* VHf₂Ba₃O₉ (space group #164), neutral hafnium vacancy (Vac_{Hf}), 30-atom cell, chemical potentials of the pure elements: r2SCAN meta-GGA (remark: doubtful) E_form 12.63 eV
* ordered In₀.₇₅Al₀.₂₅As₀.₅Sb₀.₅ (space group #38), neutral interstitial fluorine (Fᵢ), 32-atom cell, chemical potentials of the pure elements: SevenNet-l3i5 (machine-learned potential) E_form -3.41 eV
* Mo₃Rb₂As₃ (space group #187), neutral rubidium vacancy (V_{Rb}) (site 1 of 2), 32-atom cell, chemical potentials of the pure elements: MACE-MPA-0 (machine-learned potential) E_form 1.23 eV
* MgScIr4Ga2 (space group P4/mmm), neutral Ga-on-Mg antisite, 32-atom cell, from the pure elements: DFT-LDA (remark: doubtful: it includes the strain energy of another functional's geometry) E_form -0.29 eV
* Ge₇S₃Se₄ (space group #8), neutral selenium vacancy (V_{Se}) (site 3 of 4), 42-atom cell, chemical potentials of the pure elements: BEEF-vdW (remark: doubtful: it includes the strain energy of another functional's geometry) E_form 1.88 eV
* ordered Ga₀.₅Al₀.₅P₀.₇₅As₀.₂₅ (space group #156), neutral aluminum vacancy (V_{Al}) (next to 4 P), 32-atom cell, chemical potentials of the pure elements: DFT-LDA (remark: doubtful: it includes the strain energy of another functional's geometry) E_form 4.84 eV
* zircon-type ScAsO₄, neutral oxygen vacancy (V_{O}), 36-atom cell, chemical potentials of the pure elements: GGA-PBEsol E_form 2.29 eV
* SnHf₂Pb₃O₉ (space group #156), neutral hafnium vacancy (V_{Hf}) (site 2 of 2), 30-atom cell, chemical potentials of the pure elements: PET-OMat-S (machine-learned potential) E_form 15.55 eV
* Zn₂BeMgTe₄ (space group #156), neutral tellurium vacancy (V_{Te}) (next to 3 Mg and 1 Zn), 32-atom cell, chemical potentials of the pure elements: r²SCAN+SOC (remark: doubtful: it includes the strain energy of another functional's geometry) E_form 3.31 eV
* PbTiO₄ (space group #109), neutral titanium vacancy (V_{Ti}), 24-atom cell, chemical potentials of the pure elements: HSE06 hybrid DFT (remark: doubtful: it includes the strain energy of another functional's geometry) E_form 16.88 eV
* ordered AlP₀.₅As₀.₅ (space group #156), neutral arsenic vacancy (V_{As}) (site 4 of 4), 64-atom cell, chemical potentials of the pure elements: r2SCAN meta-GGA E_form 4.42 eV
* CuIrSc₂ (space group #123), neutral copper vacancy (V_{Cu}), 32-atom cell, chemical potentials of the pure elements: r2SCAN meta-GGA E_form 0.71 eV
* GaFe₅P (space group #123), neutral antisite iron on the phosphorus sublattice (Fe_{P}), 28-atom cell, chemical potentials of the pure elements: GGA-PBEsol E_form 3.19 eV
* ordered Hf₀.₅Zr₀.₅S₁.₂₅Te₀.₇₅ (space group #1), neutral sulfur vacancy (V_{S}) (site 2 of 5), 24-atom cell, chemical potentials of the pure elements: HSE06+D3(BJ) (remark: doubtful: it includes the strain energy of another functional's geometry) E_form 4.70 eV
* SnTi₂ZrS₈ (space group #10), neutral tin self-interstitial (Snᵢ), 24-atom cell, chemical potentials of the pure elements: DFT-LDA (remark: doubtful: it includes the strain energy of another functional's geometry) E_form -0.53 eV
* NbCoGe₂ (space group #129), neutral germanium self-interstitial (Geᵢ), 32-atom cell, chemical potentials of the pure elements: SevenNet-l3i5 (machine-learned potential) E_form 4.62 eV